Calculated properties

At the rev-vdW-DF2 level, the band of the skeletal bend at C bonded to O and Ru (mixed with the skeletal bend at Ru bonded to six C and O; the highest in wavenumber of 3 such; 2 modes per cell) at the reacting site after the step Ru(chd)(CO)3 → Ru(chd)(CO)2* + CO (chd = 1,3-cyclohexadiene) on Q³ α-cristobalite SiO₂(101) surface (4.9 SiOH nm⁻²) (1.6 nm² surface cell) (remark: not checked against measurements; the product may have lower forms) shows an infrared intensity I_⊥ (per cell, field perpendicular to the surface plane) of 7.1 km/mol.